Computed values

When TiNbCo4Al2 [P-4m2] is calculated with vdW-DF2, the D(E) averaged from about 0.4 eV below to about 0.4 eV above E_F is 0.871 states/eV per atom.
We ran LAK on a neutral Ti vacancy in CrTiHfN3 [P3m1] (24-atom cell) (remark: not the ground state) and found that its D(E) averaged from about 0.4 eV below to about 0.4 eV above E_F is 0.203 states/eV per atom, its spin polarization P close to the Fermi level is -5.51 %, its total spin magnetic moment of the cell is 10.98 Bohr magnetons and its max. atomic spin moment m_s is 2.768 Bohr magnetons.